## Zn2OS (I-42d), N on S's site
r2SCAN with HSE06 band edges results
emission width at 300 K (electron capture at charge 0): 0.39 eV